DFT results

Formula & Theory & Remark & log10 k$_{des}$ (s⁻¹) at 200 °C & log10 k$_{des}$ (s⁻¹) at 300 °C & log10 k$_{des}$ (s⁻¹) at 400 °C \\
\hline
adsorbed NiI$_2$ on Ni/Si-terminated NiSi(111) & detailed balance with unit sticking on RPBE//rev-vdW-DF2 & the same calculation in rev-vdW-DF2 missed its lab check on binding energies; some starts fell apart, so it may be short-lived & -13.2 & -7.9 & -4.2 \\
H2O adsorbed on Si-terminated C54-TiSi2(111) & detailed balance with unit sticking on rev-vdW-DF2 & this method missed its lab check on binding energies & 12.4 & 12.8 & 13.1 \\
Al(CH3CH(CH3)O)I2 adsorbed on Al-terminated Al3Ti(110) & detailed balance with unit sticking on r2SCAN+rVV10//rev-vdW-DF2 & the same calculation in rev-vdW-DF2 missed its lab check on binding energies & -13.0 & -7.5 & -3.7 \\
SiH4 adsorbed on Mo(110) & detailed balance with unit sticking on optB88-vdW//rev-vdW-DF2 & the same calculation in rev-vdW-DF2 missed its lab check on binding energies; some starts fell apart, so it may be short-lived & -8.3 & -4.1 & -1.2 \\
Al(N(CH3)2)F2 adsorbed on Al-terminated γ-TiAl(110) & detailed balance with unit sticking on r2SCAN+rVV10//rev-vdW-DF2 & the same calculation in rev-vdW-DF2 missed its lab check on binding energies; the slab's lower magnetic state isn't used & -10.9 & -5.8 & -2.3 \\
SiH$_4$ adsorbed on the Ru(10$\bar{1}$1) surface & detailed balance with unit sticking on optB88-vdW//rev-vdW-DF2 & the same calculation in rev-vdW-DF2 missed its lab check on binding energies; some starts fell apart, so it may be short-lived & -7.7 & -3.8 & -1.1 \\
CO2 adsorbed on Si-terminated ZrSi2(021) (axes c < a < b) & detailed balance with unit sticking on optB88-vdW//rev-vdW-DF2 & the same calculation in rev-vdW-DF2 missed its lab check on binding energies & 8.2 & 9.7 & 10.7 \\
MoOCl$_4$ adsorbed on the Si-terminated Mo$_3$Si(110) surface & detailed balance with unit sticking on rev-vdW-DF2 & this method missed its lab check on binding energies & -18.2 & -11.9 & -7.5 \\
Ta((CH3)3CN)(N(CH3)2)3 adsorbed on Si-terminated TaSi2(10-12) & detailed balance with unit sticking on optB88-vdW//rev-vdW-DF2 & the same calculation in rev-vdW-DF2 missed its lab check on binding energies & -2.1 & 2.1 & 5.0 \\
Al(EtCp)Cl2 adsorbed on Al/Ir-terminated IrAl(110) & detailed balance with unit sticking on optB88-vdW//rev-vdW-DF2 & the same calculation in rev-vdW-DF2 missed its lab check on binding energies & -11.7 & -6.3 & -2.5 \\
adsorbed SiO on Al/Ni-terminated NiAl(110) & detailed balance with unit sticking on RPBE//rev-vdW-DF2 & the same calculation in rev-vdW-DF2 missed its lab check on binding energies & -0.6 & 2.3 & 4.3 \\
SiHCl$_3$ surface species on tetragonal MoSi$_2$(110) with Mo and Si in the outermost layer & detailed balance with unit sticking on optB88-vdW//rev-vdW-DF2 & the same calculation in rev-vdW-DF2 missed its lab check on binding energies & -1.9 & 1.2 & 3.4 \\
atomic F adsorbed on Cu(111) & detailed balance with unit sticking on r2SCAN+rVV10//rev-vdW-DF2 & the same calculation in rev-vdW-DF2 missed its lab check on binding energies & -29.1 & -21.5 & -16.2 \\
CF$_4$ adsorbed on the Rh(111) surface & detailed balance with unit sticking on r2SCAN+rVV10//rev-vdW-DF2 & the same calculation in rev-vdW-DF2 missed its lab check on binding energies; the slab's lower magnetic state isn't used & 12.4 & 12.7 & 12.8 \\
adsorbed CH$_3$CH$_2$CH$_3$ on N/Ti-terminated TiN(100) & detailed balance with unit sticking on rev-vdW-DF2 & this method missed its lab check on binding energies & 12.1 & 12.6 & 12.9 \\
SiH$_3$CH$_3$ adsorbed on the Si-terminated CoSi$_2$(111) surface & detailed balance with unit sticking on optB88-vdW//rev-vdW-DF2 & the same calculation in rev-vdW-DF2 missed its lab check on binding energies & 11.5 & 11.9 & 12.2 \\
N$_2$ adsorbed on the Ir(211) surface & detailed balance with unit sticking on RPBE//rev-vdW-DF2 & the same calculation in rev-vdW-DF2 missed its lab check on binding energies & 9.3 & 10.2 & 10.9 \\
AlI3 adsorbed on Al-terminated θ-CuAl2(001) & detailed balance with unit sticking on optB88-vdW//rev-vdW-DF2 & the same calculation in rev-vdW-DF2 missed its lab check on binding energies; some starts fell apart, so it may be short-lived & -6.4 & -2.4 & 0.4 \\
SiI2 adsorbed on Ni-terminated δ-Ni2Si(100) (axes b < a < c) & detailed balance with unit sticking on optB88-vdW//rev-vdW-DF2 & the same calculation in rev-vdW-DF2 missed its lab check on binding energies; a bond is so stretched that an adsorbate may be little more than its pieces & -19.1 & -12.8 & -8.4 \\
adsorbed SiHCl$_3$ on the Ru/Si-terminated (110) surface of CsCl-type RuSi & detailed balance with unit sticking on rev-vdW-DF2 & this method missed its lab check on binding energies; some starts fell apart, so it may be short-lived & 12.4 & 13.0 & 13.3 \\
adsorbed CH$_3$C(CH$_3$)NCCH on Co/Si-terminated CoSi(100) & detailed balance with unit sticking on optB88-vdW//rev-vdW-DF2 & the same calculation in rev-vdW-DF2 missed its lab check on binding energies & -7.0 & -2.3 & 0.9 \\
NO adsorbed on Si-terminated Mo5Si3(110) & detailed balance with unit sticking on rev-vdW-DF2 & this method missed its lab check on binding energies & -12.4 & -7.2 & -3.6 \\
CH3 adsorbed on Al/Sc-terminated Al3Sc(111) & detailed balance with unit sticking on rev-vdW-DF2 & this method missed its lab check on binding energies & -5.7 & -1.9 & 0.8 \\
HCHO adsorbed on Si-terminated NbSi2(10-12) & detailed balance with unit sticking on optB88-vdW//rev-vdW-DF2 & the same calculation in rev-vdW-DF2 missed its lab check on binding energies; the surface itself rearranges & -2.6 & 0.9 & 3.3 \\